Simulation summary

When H2O(ads) → OH(ads) + H(ads) on Mo(110) at a Br precoverage of 6.2 nm⁻² (in-plane cell area 1.12 nm²) is calculated with harmonic transition-state theory on optB88-vdW//rev-vdW-DF2 (remark: the same calculation in rev-vdW-DF2 missed its lab check on clean surfaces' barriers), the log10 of the rate constant of the forward reaction in s⁻¹ at 200 °C is 7.6, the log10 of the rate constant of the forward reaction in s⁻¹ at 300 °C is 8.5, the log10 of the rate constant of the forward reaction in s⁻¹ at 400 °C is 9.1 and the log10(k_rev/s⁻¹) at 300 °C, per site at unit coverages is -1.5.
When the reaction Ru(dmbd)(CO)3* → Ru(CO)3* + dmbd* on Ru(0001) precovered with 7.5 O per nm² (1.59 nm² cell, dmbd: 2,3-dimethylbutadiene) is calculated with harmonic transition-state theory on optB88-vdW//rev-vdW-DF2 (remark: the same calculation in rev-vdW-DF2 missed its lab check on clean surfaces' barriers; an adsorbed state may be short-lived; a lower path may have been missed; only an estimate, as no saddle converged; may be too fast, as any rise to the separated fragments isn't counted), the log10 of the rate constant of the forward reaction in s⁻¹ at 200 °C is -0.6, the log10 of the rate constant of the forward reaction in s⁻¹ at 300 °C is 2.2 and the log10 of the rate constant of the forward reaction in s⁻¹ at 400 °C is 4.2.
When CF3CO* dissociation to CF2CO* + F* at the (211) surface of rhodium is calculated with harmonic transition-state theory on optB88-vdW//rev-vdW-DF2 (remark: the same calculation in rev-vdW-DF2 missed its lab check on barriers), the log10 of the rate constant of the forward reaction in s⁻¹ at 200 °C is 3.3, the log10 of the rate constant of the forward reaction in s⁻¹ at 300 °C is 4.9, the log10 of the rate constant of the forward reaction in s⁻¹ at 400 °C is 6.1 and the log10(k_rev/s⁻¹) at 300 °C, per site at unit coverages is -1.1.